PET-OMat-S (machine-learned potential) run on InGa3SbAs3 [P1] finished: formation energy = -0.24 eV/atom
r2SCAN run on TaCo2Al5 [I4/mmm] finished: formation energy = -0.44 eV/atom